Simulation summary

When Zn2InBi2 (space group I4/mmm, no. 139) (at the lattice parameters of Zn2InSb2) is calculated with HSE06, the calculated band gap is 0.00 eV.

We ran HSE06 on CuBC4N4 (space group P-43m) and found that its calculated band gap is 4.81 eV.